Compound, Space group, Functional, Remark, Density of states within about 0.2 eV of the Fermi level [states/eV per atom], Spin polarisation near the Fermi level [%], Largest spin moment on one atom [μB]
CrNi6Pb, P4/mmm, DFT-PBEsol, -, 0.950, 60.46, 1.668
orthorhombic Mn₃PdNi₄, Pmm2, DFT-PBEsol, not the ground state; doubtful, 1.437, 7.17, 2.744